Simulation summary

When tetragonal CoCu intermetallic (space group P4/mmm, No. 123) is calculated with PET-OMat-S (machine-learned potential), the total energy with respect to the R3̄m-ordered phase is 36.05 meV/atom.

We ran PBEsol on CoNiSi4 (space group Fd-3m) (remark: doubtful: it includes the strain energy of another functional's geometry) and found that its total energy with respect to the R3̄m-ordered phase is -0.027 meV/atom.